Computed values

Within PBEsol, a (112̄0) slab of dititanium carbide (Ti₂C) [#164] (t_film = 9.1 Å) is found to have a density of states within about 0.2 eV of the Fermi energy of 0.986 states/eV per atom.
A (010) slab of Hf₂TiMoN₂ [#38] (t_film = 11.2 Å) was studied in HISS, where its density of states within about 0.2 eV of the Fermi energy equals 0.373 states/eV per atom.
A thin film exposing the (100) face of HfZrTa₂Si₂ (~8 Å thick, outermost Ta replaced by Mo) was studied in HSE06, where its density of states within about 0.2 eV of the Fermi energy equals 0.455 states/eV per atom, its near-E_F spin polarization equals -1.80 % and its maximum site-projected spin moment equals 0.285 Bohr magnetons.
Within PBEsol, a (112̄0) slab of La₃N₂S [#164] (t_film = 9.5 Å) is found to have a density of states within about 0.2 eV of the Fermi energy of 0.319 states/eV per atom.
Within rMS-RPBEl, the (110) surface of TaPd2Cu [P4/mmm] (6.0 Å film) (remark: doubtful) is found to have a density of states within about 0.2 eV of the Fermi energy of 0.512 states/eV per atom.
Within r2SCAN, the (10-10) surface of La3NiSn [P63/mmc] (19.2 Å film) is found to have a density of states within about 0.2 eV of the Fermi energy of 1.020 states/eV per atom.
Within rev-vdW-DF2, WPt₂Ni [#139] is found to have a density of states within about 0.2 eV of the Fermi energy of 0.711 states/eV per atom and a Fermi-surface average of v_F of 3.399 10⁵ m/s.
Within BEEF-vdW, a (100) slab of PdCuGa [#107] (t_film = 7.7 Å) is found to have a density of states within about 0.2 eV of the Fermi energy of 0.497 states/eV per atom.